Calculated properties

Compound & Space group & Theory & r2SCAN electron-phonon resistivity at 300 K in the lowest-resistivity direction, including any SOC correction [micro-ohm cm] \\
\hline
La5GaSe4 & I4/m & r2SCAN & 30.24 \\